According to ωB97M-V//PBE0-D3(BJ), gaseous S(NMe2) has a spin multiplicity of the ground state of 2. According to ωB97M-V//ωB97X-D3(BJ), gaseous NiCl2 has a ground-state multiplicity of 3. According to ωB97M-V//ωB97X-D3(BJ), gaseous TiCpF⁺ (cation of: (cyclopentadienyl)fluorotitanium) has a ground-state multiplicity of 2. According to ωB97M-V//ωB97X-D3(BJ), gaseous MoSCl (name: chlorosulfidomolybdenum) has a ground-state multiplicity of 4. According to ωB97M-V//ωB97X-D3(BJ), gaseous RhBr(CO)⁺ (cation of: bromo(carbonyl)rhodium) has a ground-state multiplicity of 2. According to ωB97M-V//ωB97X-D3(BJ), gaseous HfCpBr (name: bromo(cyclopentadienyl)hafnium) (remark: a ground state's spin is unsure; spin-contaminated) has a ground-state multiplicity of 1. At the ωB97M-V//PBE0-D3(BJ) level, gaseous MnCp(CO)2(N2) shows a spin multiplicity of the ground state of 1. At the ωB97M-V//ωB97X-D3(BJ) level, gaseous IrI3⁻ (anion of: iridium triiodide) (remark: a ground state's spin is unsure) shows a ground-state multiplicity of 2.